DFT results

Task: estimate the r2SCAN+rVV10 result for initially unpassivated copper (110) surface with fluorine adsorbed to an areal density of 16.7 atoms/nm² (0.72 nm² cell) (remark: a rebuilt layer, which a real surface needn't reach; from a provisional projection).
Answer: mean F-Cu ICOHP (added F bonded to 3 Cu, with at least one of those over 0.6 Å above it) -1.25 eV and mean F-Cu bond order ICOBI (added F bonded to 3 Cu, with at least one of those over 0.6 Å above it) 0.13